Computed values

Y2TeS in R3m, (11-20) surface, 9.9 Å film; HSE06 (remark: doubtful: it includes the strain energy of another functional's geometry); surface energy σ 1.01 J/m^2
Ti3SnC (titanium tin carbide) in P4/mbm, No. 127, (100)-oriented surface, 11.8 Å thick film; r2SCAN+SOC; surface energy σ 2.07 J/m^2